DFT results

Compound & System & Method & Remark & Result \\
\hline
P at the Σ13 (510)[001] symmetric tilt grain boundary in bcc Mo & one solute atom per 0.76 nm² & GGA-PBEsol & only its sign in r2SCAN was checked against measurements & ΔW$_{sep}$ per solute atom (Rice-Wang), solute at the most stable site of either fracture surface, negative for embrittlement -0.79 eV \\
C at the coherent interface of Rh(111) with Ru(0001) & one solute atom per 0.75 nm², matched at 1:1 surface cells, rotated by 0°, Ru strained by -0.6% and -0.6% & r²SCAN & this method missed its lab check; an idealized interface, with no sites tried inside the Ru; the host has moments that may be an artifact; the conductor would break within itself first & effect of solute on work of separation, per solute atom, Rice-Wang (positive = cohesion-enhancing, negative = embrittling), Rh-side fracture surface carrying the solute -0.67 eV; ΔW$_{sep}$ per unit area, solute staying with the Rh slab on separation -0.14 J m⁻² \\
B atom at the coherent Ir/Ru interface with Ir(111) ∥ Ru(0001) & area per solute 0.77 nm², surface cell ratio 1:1, relative rotation 0°, residual Ru strain 0.5% / 0.5% & GGA-PBEsol & the same calculation in r2SCAN missed its lab check; an idealized interface, with no sites tried inside the Ru; the conductor would break within itself first & effect of solute on work of separation, per solute atom, Rice-Wang (positive = cohesion-enhancing, negative = embrittling), Ir-side fracture surface carrying the solute -1.04 eV \\
Bi at the Cu(111)/TaN(0001) coincidence interface with Ta-terminated WC-type TaN & one solute per 0.66 nm² of interface, lattice-matched at 4:3 surface cells with a 30° twist, mismatch strain of -0.6% and -0.6% taken up by TaN & r²SCAN & this method missed its lab check; an idealized interface, with no sites tried inside the TaN; the host has moments that may be an artifact; the conductor would break within itself first & change in ideal work of separation per segregant atom, Rice-Wang thermodynamic model, segregant on the TaN fracture surface (negative if embrittling) -3.83 eV; shift in the work of separation per unit interface area due to segregation, for cleavage leaving the solute on TaN -0.92 J m⁻² \\